DFT results

1. TiRhSi (space group Pnma, orthorhombic): r²SCAN average phonon frequency of the Ti atoms 199 1/cm, average phonon frequency of the Rh atoms 171 1/cm, average phonon frequency of the Si atoms 339 1/cm
2. β-Y2Si2O7 (space group C2/m): r²SCAN average phonon frequency of the Y atoms 193 1/cm, average phonon frequency of the Si atoms 589 1/cm, average phonon frequency of the O atoms 485 1/cm
3. CaPtIn (space group Pnma, orthorhombic): r²SCAN average phonon frequency of the Ca atoms 162 1/cm, average phonon frequency of the Pt atoms 83 1/cm, average phonon frequency of the In atoms 118 1/cm
4. CsLuW₂O₈ (space group P2/c, monoclinic): r²SCAN average phonon frequency of the Cs atoms 61 1/cm, average phonon frequency of the Lu atoms 132 1/cm, average phonon frequency of the W atoms 194 1/cm, average phonon frequency of the O atoms 465 1/cm
5. La₃Ga₃Al₂SnO₁₄ (space group P321, trigonal): r²SCAN average phonon frequency of the La atoms 125 1/cm, average phonon frequency of the Ga atoms 249 1/cm, average phonon frequency of the Al atoms 489 1/cm, average phonon frequency of the Sn atoms 216 1/cm, average phonon frequency of the O atoms 443 1/cm
6. Cs2CuF4 (space group Cmce): r²SCAN average phonon frequency of the Cs atoms 70 1/cm, average phonon frequency of the Cu atoms 208 1/cm, average phonon frequency of the F atoms 240 1/cm
7. Ag₂ScGaSe₄ (space group I4̄, tetragonal): r2SCAN+rVV10 average phonon frequency of the Ag atoms 72 1/cm, average phonon frequency of the Sc atoms 224 1/cm, average phonon frequency of the Ga atoms 173 1/cm, average phonon frequency of the Se atoms 145 1/cm
8. lanthanum oxyiodide (space group P4/nmm, tetragonal): r2SCAN+rVV10 average phonon frequency of the La atoms 135 1/cm, average phonon frequency of the O atoms 366 1/cm, average phonon frequency of the I atoms 78 1/cm
9. BaMg₂S₃ (space group Immm, orthorhombic): r²SCAN average phonon frequency of the Ba atoms 76 1/cm, average phonon frequency of the Mg atoms 243 1/cm, average phonon frequency of the S atoms 213 1/cm
10. SrCuP (space group P6₃/mmc, hexagonal): r²SCAN mean vibrational frequency 169 1/cm, Debye temperature from the mean lattice vibrational frequency 324 K, maximum phonon gap width Δω_max 17 1/cm, E_ZPE 31.4 meV atom⁻¹, c_V(298 K) 0.386 J g⁻¹ K⁻¹
11. GaCr₃HfSe₈ (space group R3m, rhombohedral): r²SCAN average phonon frequency of the Ga atoms 167 1/cm, average phonon frequency of the Cr atoms 218 1/cm, average phonon frequency of the Hf atoms 116 1/cm, average phonon frequency of the Se atoms 157 1/cm
12. copper selenophosphate (space group I4̄2m, tetragonal): r²SCAN mean vibrational frequency 162 1/cm, Debye temperature from the mean lattice vibrational frequency 310 K, maximum phonon gap width Δω_max 105 1/cm, E_ZPE 30.1 meV atom⁻¹, c_V(298 K) 0.349 J g⁻¹ K⁻¹
13. LiMnFeO₄ (space group Imma, orthorhombic): r2SCAN+U average phonon frequency of the Li atoms 395 1/cm, average phonon frequency of the Mn atoms 334 1/cm, average phonon frequency of the Fe atoms 246 1/cm, average phonon frequency of the O atoms 464 1/cm
14. LiMoO2(PO4) (space group P21/c): r²SCAN average phonon frequency of the Li atoms 312 1/cm, average phonon frequency of the Mo atoms 274 1/cm, average phonon frequency of the P atoms 642 1/cm, average phonon frequency of the O atoms 501 1/cm
15. Cs₂BiWO₄(PO₄) (space group Ibca, orthorhombic): r²SCAN average phonon frequency of the Cs atoms 65 1/cm, average phonon frequency of the Bi atoms 95 1/cm, average phonon frequency of the W atoms 187 1/cm, average phonon frequency of the P atoms 621 1/cm, average phonon frequency of the O atoms 445 1/cm
16. Bi₂OSe₂ (space group P4/nmm, tetragonal): r2SCAN+rVV10 average phonon frequency of the Bi atoms 81 1/cm, average phonon frequency of the O atoms 330 1/cm, average phonon frequency of the Se atoms 118 1/cm
17. GeV₄Se₄S₄ (space group F4̄3m, cubic): r²SCAN average phonon frequency of the Ge atoms 197 1/cm, average phonon frequency of the V atoms 224 1/cm, average phonon frequency of the Se atoms 156 1/cm, average phonon frequency of the S atoms 266 1/cm
18. ordered Sc₀.₂₅Al₀.₇₅N (space group Cm, monoclinic): r²SCAN average phonon frequency of the Sc atoms 325 1/cm, average phonon frequency of the Al atoms 409 1/cm, average phonon frequency of the N atoms 581 1/cm
19. Ag3FeV2O8 (space group C2/c): r2SCAN+U average phonon frequency of the Ag atoms 75 1/cm, average phonon frequency of the Fe atoms 230 1/cm, average phonon frequency of the V atoms 395 1/cm, average phonon frequency of the O atoms 409 1/cm
20. Mg₄W₂O₉ (space group C2/c, monoclinic): r2SCAN+U average phonon frequency of the Mg atoms 322 1/cm, average phonon frequency of the W atoms 183 1/cm, average phonon frequency of the O atoms 458 1/cm
21. tantalum oxytrifluoride (space group Cmcm, orthorhombic): r2SCAN+rVV10 average phonon frequency of the Ta atoms 195 1/cm, average phonon frequency of the O atoms 467 1/cm, average phonon frequency of the F atoms 318 1/cm
22. Zn₂SnGeP₄ (space group I4̄, tetragonal): r²SCAN average phonon frequency of the Zn atoms 151 1/cm, average phonon frequency of the Sn atoms 141 1/cm, average phonon frequency of the Ge atoms 195 1/cm, average phonon frequency of the P atoms 305 1/cm
23. Zr₃Rh₄ (space group R3̄, rhombohedral): r²SCAN average phonon frequency of the Zr atoms 154 1/cm, average phonon frequency of the Rh atoms 128 1/cm
24. Cu₂HgGeTe₂S₂ (space group Fmm2, orthorhombic): r²SCAN mean vibrational frequency 146 1/cm, Debye temperature from the mean lattice vibrational frequency 280 K, maximum phonon gap width Δω_max 40 1/cm, E_ZPE 27.2 meV atom⁻¹, c_V(298 K) 0.263 J g⁻¹ K⁻¹
25. magnesium telluride (space group F4̄3m, cubic): r2SCAN+rVV10 average phonon frequency of the Mg atoms 227 1/cm, average phonon frequency of the Te atoms 93 1/cm
26. CoU₂S₅ (space group C2/c, monoclinic): r²SCAN average phonon frequency of the Co atoms 147 1/cm, average phonon frequency of the U atoms 89 1/cm, average phonon frequency of the S atoms 231 1/cm
27. Cs4Bi2MnCl12 (space group R-3m): r2SCAN+U+rVV10 average phonon frequency of the Cs atoms 48 1/cm, average phonon frequency of the Bi atoms 91 1/cm, average phonon frequency of the Mn atoms 159 1/cm, average phonon frequency of the Cl atoms 134 1/cm
28. yavapaiite-type BaGe(PO₄)₂: r²SCAN average phonon frequency of the Ba atoms 93 1/cm, average phonon frequency of the Ge atoms 288 1/cm, average phonon frequency of the P atoms 655 1/cm, average phonon frequency of the O atoms 529 1/cm
29. Ba₃Rh₂O₉ (space group R3̄c, rhombohedral): r²SCAN average phonon frequency of the Ba atoms 93 1/cm, average phonon frequency of the Rh atoms 266 1/cm, average phonon frequency of the O atoms 390 1/cm
30. stannite copper cadmium germanium selenide: r²SCAN mean vibrational frequency 142 1/cm, Debye temperature from the mean lattice vibrational frequency 273 K, maximum phonon gap width Δω_max 46 1/cm, E_ZPE 26.5 meV atom⁻¹, c_V(298 K) 0.303 J g⁻¹ K⁻¹
31. Be2(BO3)(OH) (space group Pbca): r²SCAN average phonon frequency of the Be atoms 693 1/cm, average phonon frequency of the H atoms 1735 1/cm, average phonon frequency of the B atoms 936 1/cm, average phonon frequency of the O atoms 556 1/cm
32. CrV₂Se₂S₄ (space group Pc, monoclinic): r2SCAN+rVV10 average phonon frequency of the Cr atoms 260 1/cm, average phonon frequency of the V atoms 250 1/cm, average phonon frequency of the Se atoms 165 1/cm, average phonon frequency of the S atoms 270 1/cm